[r2SCAN+rVV10] NbSnO4 [Cmmm], at 9 GPa: N(E) within ~0.2 eV of EF = 0.232 states/eV per atom